DFT results

We ran r2SCAN on intermetallic La$_{2}$Pd$_{2}$Al [P4/mbm] and found that its 450 nm reflectance is 47 %, its 550 nm reflectance is 50 %, its 633 nm reflectance is 57 % and its 650 nm reflectance is 57 %.
When intermetallic Mg$_{2}$Pt$_{2}$Zn$_{3}$ [C2/m] is calculated with r2SCAN, the 450 nm reflectance is 54 %, the 550 nm reflectance is 55 %, the 633 nm reflectance is 57 % and the 650 nm reflectance is 58 %.